Calculated properties

L12 Pd$_3$Ti(111) surface (thickness t = 8.9 Å) was studied in PBEsol, where its N(E) within ~0.2 eV of E$_F$ equals 0.463 states/eV per atom. orthorhombic nickel germanide was studied in PBEsol, where its N(E) within ~0.2 eV of E$_F$ equals 0.303 states/eV per atom. MoHfP(10$\bar{1}$0) surface [No. 189] (thickness t = 18.0 Å) was studied in PBE (remark: doubtful: the k-mesh, or the interpolation on it, may be too coarse), where its N(E) within ~0.2 eV of E$_F$ equals 0.498 states/eV per atom. FeCo(010) surface [No. 65] (thickness t = 10.0 Å) was studied in LDA, where its N(E) within ~0.2 eV of E$_F$ equals 1.117 states/eV per atom, its electron spin polarization in an energy window around E$_F$ equals -60.26 % and its highest spin magnetic moment among all atomic sites equals 2.686 μ_B.